Formula	Symmetry	Theory	Lightness (L*)	Color coordinate a*	b* coordinate in CIELAB colour space	CIE 1976 a,b chroma
BaMg$_{3}$In$_{9}$	C2/m	DFT (r2SCAN)	91	0.00	-1	2
B1 hafnium nitride	-	DFT (r2SCAN)	97	-1	5	5
Mg$_{4}$IrPt$_{3}$	P4/mmm	DFT (r2SCAN)	85	2	6	6
Hf$_{2}$TaN$_{4}$	Fd$\bar{3}$m	DFT (r2SCAN)	44	-1	-16	16